Calculated properties

We ran DFT-LDA on MgI₂O₆ in P3 and found that its calculated widest DOS gap near the Fermi level EF is 3.242 eV and its calculated gap between the highest occupied and lowest unoccupied levels is 3.242 eV.
We ran DFT (PBEsol) on a substitutional Al impurity at the Sn site in BaSnZr₂O₆ in Pmm2 (1 out of 4) and found that its calculated widest DOS gap near the Fermi level EF is 2.711 eV and its calculated gap between the highest occupied and lowest unoccupied levels is 0.000 eV.
We ran PET-OMAD-S (machine-learned potential) on a substitutional Sb impurity at the Nb site (site 4 of 4) in Nb₄Se₇Te in P3m1 (1 out of 12) (remark: doubtful: it includes the strain energy of another functional's geometry) and found that its substitutional energy is 3.41 eV.
We ran PW91 on HfSnSi2O8 in I-4m2 and found that its calculated widest DOS gap near the Fermi level EF is 2.964 eV and its calculated gap between the highest occupied and lowest unoccupied levels is 2.964 eV.